Calculated properties

Compound  Symmetry  Case  Functional  Remark  Surface formation energy [J/m²]
Zr8Cu  I4/mmm  (100) surface, 4.7 Å film  hybrid DFT (HSE06)  doubtful: it includes the strain energy of another functional's geometry  1.83
PtNi3Si4(010)  P21/m, #11  6.8-Å-thick slab  DFT (r2SCAN)  -  1.66
MgCdZn2O4  I-4m2  (100) surface, 4.4 Å film  r2SCAN+D3(BJ)  doubtful: it includes the strain energy of another functional's geometry  0.95
LiTiSi2O6  C2/c  (001) surface, 7.4 Å film  MACE-MPA-0+D3(BJ) (machine-learned potential)  -  1.66
Li8Pb3  C2/m  (110) surface, 8.1 Å film  r2SCAN+rVV10+SOC  -  0.88
CaCoNi2Ga4  R-3m  (11-20) surface, 6.0 Å film  DFT (r2SCAN)  -  1.30
Ta2WMn  Fm-3m  (110) surface, 6.6 Å film  PBEsol+SOC  -  3.13
NiNbO4(001)  C2/m, #12  12.2-Å-thick slab  optPBE-vdW  doubtful: it includes the strain energy of another functional's geometry  0.70
rubidium calcium chloride (RbCaCl3)  R3c, #161  (11-20) surface, 15.1-Å-thick slab  hybrid DFT (HSE06)  -  0.24
Ag2HgSnS3Te(010)  Cm, #8  8.2-Å-thick slab  DFT (r2SCAN)  -  0.26
MnAu4Ag(101)  P4/mmm, #123  9.4-Å-thick slab  vdW-DF-C09  not the ground state; doubtful: it includes the strain energy of another functional's geometry  1.90
Y2SnC(11-20)  R-3m, #166  5.4-Å-thick slab  DFT (r2SCAN)  -  1.37
molybdenum disilicide (MoSi2)  Pnma, #62  (001) surface, 8.4-Å-thick slab  DFT (r2SCAN)  -  2.76
ZrTaW2C4(100)  P21/m, #11  11.9-Å-thick slab  hybrid DFT (HSE06)  doubtful: it includes the strain energy of another functional's geometry  3.39
Mg5Rh6Te(010)  Cmmm, #65  19.7-Å-thick slab  DFT (PBEsol)  -  1.77
SrTl3(111)  Pm-3m, #221  8.4-Å-thick slab  r2SCAN+SOC  -  0.44